r2SCAN run on Y6SiTe3Se2 in C2/m, No. 12 finished: unit cell dimension a = 7.274 Å, lattice parameter b = 12.59 Å, c lattice constant = 7.457 Å, ρ_calc = 5.667 g/cm^3, average nearest-neighbour interatomic distance = 2.887 Å, average nearest-neighbor distance around Si (CN = 6) = 2.787 Å